First-principles data

We ran HSE on TiTa₂Ge₆ (C222) and found that its average DOS within approximately ±0.4 eV of the Fermi level is 0.243 states/eV per atom.

We ran DFT-LDA on Rh (Fm-3m) and found that its average DOS within approximately ±0.4 eV of the Fermi level is 1.325 states/eV per atom.

We ran r²SCAN on ScTiZr6Cu4 (I4mm) (+2.4% biaxial strain in the (001) plane) and found that its average DOS within approximately ±0.4 eV of the Fermi level is 0.763 states/eV per atom, its E_strained − E_unstrained is 9.234 meV/atom and its ⟨σ_∥⟩ (tension positive) is 3.187 GPa.

We ran HSE on ordered BaRhSi₂.₅Ge₀.₅ (Amm2) and found that its average DOS within approximately ±0.4 eV of the Fermi level is 0.323 states/eV per atom, its maximum zone-centre phonon frequency ω_max of the modelled cell is 351.8 cm-1 and its excess enthalpy over a mechanical mixture of I4mm BaRhGe₃ and I4mm BaRhSi₃ is -9.288 meV/atom.